the intermediate in the aqueous cleavage of the Ge-Si bond of GeH2(OH)-SiH3 (a cluster model of SiGe) by water (helped by H3PO4), 3 further explicit waters, etchant at 1 mol/L, direct path with no adduct; at this point: with the bond broken and a new group on the center; B3LYP-D4/C-PCM; Ge-Si distance (bond to the leaving group) 6.265 Å
the second intermediate in the aqueous oxidation of the Ge-Si bond of Ge(SiH3)2(OH)-SiH3 (a cluster model of SiGe) by H2O2, 3 further explicit waters, etchant at 1 mol/L, multistep oxidation; at this point: with the bond whole; B3LYP-D4/C-PCM; Ge-Si distance (bond to the leaving group) 2.958 Å